Calculated properties

1. Ta3N (P6322), (0001) surface: DFT (r2SCAN) surface energy 2.76 J/m2
2. OSbSc<sub>3</sub> (Pm-3m): r2SCAN+rVV10 shear modulus 12 GPa, elastic modulus 35 GPa
3. tetradymite-type Sb<sub>2</sub>SeTe<sub>2</sub> (R-3m), temperature: 300: Boltzmann equation in the hybrid HSE06+D3 (remark: k-mesh untested) average lattice thermal conductivity at 300 K from the Boltzmann transport equation (HSE06) 2.39 W/m·K, lattice thermal conductivity along the least conductive direction at 300 K (BTE, HSE06) 0.72 W/m·K, highest-to-lowest directional ratio of lattice thermal conductivity κ<sub>l</sub> at 300 K obtained by solving the BTE with HSE06 4.50
4. InSiS3 (R-3): optB86b-vdW magnetization M 0.00 μ_B/atom
5. AsS<sub>3</sub>Sc<sub>4</sub> (R-3m): DFT (r2SCAN) magnetization M 0.00 μ_B/atom
6. FeMg<sub>6</sub>O<sub>8</sub> (Fm-3m): PBEsol+DMFT at 600 K with no U on the anions, paramagnetic, at long wavelengths static electronic refractive index (DFT+DMFT) 2.075
7. Ca<sub>3</sub>O<sub>12</sub>Ti<sub>4</sub>Y (Im-3m): r2SCAN+rVV10 atomic volume 11.4 A^3/atom
8. Zn2AlO2N (Cmc21): Boltzmann equation in r2SCAN wave-like tunneling fraction of the lattice thermal conductivity at 300 K from the Boltzmann transport equation with r2SCAN 1.00 %, anisotropy factor κ<sub>lat</sub>(max)/κ<sub>lat</sub>(min) at T = 300 K from the BTE with the r2SCAN meta-GGA 1.13, 300 K lattice thermal conductivity (LTC) in the lowest-κ direction from r2SCAN Boltzmann transport calculations 23.56 W/m·K, mean relative phonon linewidth at 300 K (BTE, r2SCAN) 1.00 %, average κ<sub>L</sub> at 300 K (BTE, r2SCAN) 25.50 W/m·K, r²SCAN κ<sub>l</sub>,avg at T = 300 K and grain size d = 20 nm 4.63 W/m·K
9. MgO<sub>4</sub>SnZn (P4<sub>1</sub>22): DFT (r2SCAN) shear modulus 75 GPa, elastic modulus 194 GPa
10. In<sub>3</sub>Sc<sub>7</sub> (Immm): DFT (r2SCAN) (remark: the magnetic order is undecided) largest atomic magnetic moment 0.45 μB, volume magnetization μ<sub>0M</sub> 0.19 T, magnitude of the spin polarisation P at the Fermi energy 69 %, energy of the lowest non-ferromagnetic order relative to the ferromagnetic state 2 meV per magnetic atom
11. In<sub>2</sub>O<sub>7</sub>V<sub>2</sub> (C2/m): DFT (r2SCAN) calculated E<sub>P</sub> at the smallest direct gap 0.46 eV
12. TbFeO3 (R-3), (01-12) surface: r2SCAN+U surface energy 1.09 J/m2
13. AgF<sub>6</sub>Hg (P-1): Boltzmann equation in r2SCAN mean relative phonon linewidth at 300 K (BTE, r2SCAN) 9.30 %
14. Al<sub>2</sub>Bi<sub>4</sub>S<sub>9</sub> (P-3c1): strained cells' stresses (r2SCAN+rVV10) P-wave modulus M as provided to AMSET 106 GPa
15. OTi<sub>3</sub>Zn (Pm-3m): DFT (r2SCAN) bulk modulus 151 GPa
16. Cu3As (Pm-3m): DFT (r2SCAN) enthalpy of formation 0.04 eV atom⁻¹; vs expt.: Cu3As (phase not stated): formation enthalpy -11.715 kJ/mol (298.15 K)
17. chalcopyrite lithium gallium ditelluride: r2SCAN with the gap of HSE06, with independent particles film k at 248 nm 1.57, film n at 248 nm 2.76
18. pyrochlore lanthanum stannate: hybrid DFT (HSE06) calculated minimum vertical gap between the valence and conduction bands 4.40 eV, calculated energy gap including spin-orbit interaction 4.38 eV; vs expt.: band gap 4.3 eV (pyrochlore)
19. Sn<sub>3</sub>Sr (R-3m): DFT (r2SCAN) enthalpy of formation -0.39 eV atom⁻¹
20. magnesium hafnate (R3c): the Bethe-Salpeter equation for an X-ray absorption spectrum (on r2SCAN's bands) O K-edge XANES first-peak cross section (BSE) 1.75 Mb
21. manganese mononitride (F-43m): DFT (r2SCAN) calculated band gap 0.00 eV
22. O<sub>8</sub>Se<sub>2</sub>VY (Aem2): HSE06+D3 enthalpy of formation -1.90 eV atom⁻¹
23. L21 AgAuZn<sub>2</sub>, wavelength: 633, thickness: 10: r2SCAN, for the best-conducting or the mean polarisation (remark: above a zero of ε1 at 6.75 eV that is too damped to count) lowest plasmon energy ħω_p (highest-conductivity or averaged polarization) 11.38 eV
24. L12 NbRu<sub>3</sub>, (221)-oriented surface: DFT (r2SCAN) surface energy 2.68 J/m2
25. Cu<sub>3</sub>PtSr<sub>4</sub> (Pmm2): DFT (PBEsol) calculated density 5.75 g cm⁻³, signed distance to the hull of all other phases (positive above) 39 meV atom⁻¹, total density of states (TDOS) at E<sub>F</sub> 0.48 per eV per atom
26. Al<sub>2</sub>MgN<sub>4</sub>Si (Pmn2<sub>1</sub>): rev-vdW-DF2 enthalpy of formation -1.43 eV atom⁻¹
27. CuO<sub>9</sub>Se<sub>3</sub>Sr<sub>2</sub> (P-1): r2SCAN+U mean free path at which the normalized cumulative κ<sub>ph</sub> reaches 0.5 at 300 K in r²SCAN+U BTE calculations 17.0 nm, r2SCAN+U BTE 4ph share of heat-carrying phonon scattering at T = 300 K 12.6 %
28. scandium sesquiselenide (Fddd): hybrid DFT (HSE06) calculated minimum vertical gap between the valence and conduction bands 1.47 eV, calculated energy gap including spin-orbit interaction 1.30 eV; vs expt.: band gap 2.13 eV
29. BaO<sub>3</sub> (Aea2): PBE0, of the electrons alone, at long wavelengths birefringence Δn 0.072, refraction index 1.659
30. potassium fluoroboratoberyllate (R32): r2SCAN+rVV10 magnetization M 0.00 μ_B/atom
31. Ta5W3 (P4/mmm), (110) surface: r2SCAN+rVV10 work function φ 4.95 eV
32. CaO<sub>3</sub>Sn<sub>2</sub> (Pnma): an independent-particle absorption spectrum (r2SCAN, shifted to HSE06's gap) calculated blueshift of the optical absorption onset from the electronic band gap 0.33 eV, birefringence at 589 nm 0.137, optical constant n at 589 nm 2.43